Compound & System & Theory & Remark & Result \\
\hline
Ta/1H-MoSe₂ free-standing monolayer with a four-Se vacancy cluster made of two adjacent empty columns (one Ta atom) & in its adsorbed configuration & r2SCAN+rVV10 & - & QTAIM charge of Ta 0.96 e; Hirshfeld magnetic moment of Ta 0.02 Bohr magnetons; M_tot 1 Bohr magnetons; shortest Ta-Mo distance 2.50 angstrom; shortest Ta-Se distance 2.59 angstrom \\
bare (100)-oriented germanium surface with asymmetric dimers in a primitive (2×2) pattern & Ta atom (in C8H24N4Ta; bonded to 4 N, and to Ge of the surface) of the adsorbed product of the step Ta(NMe2)5 → Ta(NMe2)4* + NMe2*, coverage 0.78 × 10¹⁴ cm⁻² & r2SCAN on r2SCAN+rVV10 geometries & the product may have lower forms & ground-state Bader charge of Ta 2.32 e \\